At the r²SCAN level, LaAg8Zn4 in C2/m shows a lattice constant a of 10.76 Å, a lattice constant b of 9.408 Å and a lattice constant c of 5.211 Å.

According to PBEsol+DMFT, a sheet of Cu2TiTe3 in P21/m (2 layers) has a largest lasting moment of a d shell in the paramagnet of 0.143 μB and a largest instantaneous moment of a d shell of 1.594 μB.

According to r²SCAN, Ba6Se4S in C2/m has an energy of mixing from Ba6S5 and Ba6Se5 in the C2/m structure of 2.670 meV/atom.

At the PET-MAD-S 1.6 (machine-learned potential) level, Ga3Al5As6Sb2 in R3m shows an energy of formation of -0.44 eV per atom.

According to r²SCAN, the (311) surface of CaF2 in Fm-3m (11.4 Å film) has an ionization potential of 7.62 eV. In the lab, CaF2 (Fm-3m) shows an ionisation energy of 11.96 eV (printed as work function, counted from valence band top).

At the HSE level, the (10-10) facet of D019 Ni3In (13.7 Å thick film) shows a density of states within about 0.2 eV of the Fermi level of 0.288 states/eV per atom, a spin polarisation near the Fermi level of -7.82 % and a largest spin moment on one atom of 0.967 μB.

According to B1WC, In6GaP5As2 in Cm has a theoretical widest gap near the Fermi level of 0.782 eV and a theoretical gap between filled and empty levels of 0.782 eV.

According to PBEsol+D3(BJ), Pb on the Na site (Pb_Na) (site 1 of 2) in Na2LiTlCl6 in R3 (1 out of 6) (remark: doubtful: it includes the strain energy of another functional's geometry) has a substitution energy of 1.86 eV.

At the GGA-PBEsol level, CdInSbS in R3m shows a bulk modulus of 47 GPa.

At the GGA-PBEsol level, the (001) facet of wolframite-type FeMoO4 in P2/c (9.8 Å thick film) shows a surface energy of 0.91 J/m².

According to r2SCAN-L, the (010) surface of AgOF in C2/m (9.6 Å film) has an ionization potential of 5.53 eV.

According to DFT-LDA, the (11-20) facet of 1T-PdSe2 in P-3m1 (3.8 Å thick film) (remark: doubtful: it includes the strain energy of another functional's geometry) has a surface energy of 0.60 J/m².